Ba2AlNbO6 (space group Fm-3m), +3% uniaxial strain along [111] / r2SCAN meta-GGA / calculated band gap: 3.35 eV
Li2CdPbBr6 (space group R3) / PET-OMat-S (machine-learned potential) / volume: 28.9 Å³ per atom
CdNiC2O6 (space group R-3) / TASK / largest spin moment on one atom: 1.739 μB
RuIr7 (space group Fm-3m) / DFT-LDA / density of states within about 0.2 eV of the Fermi level: 0.826 states/eV per atom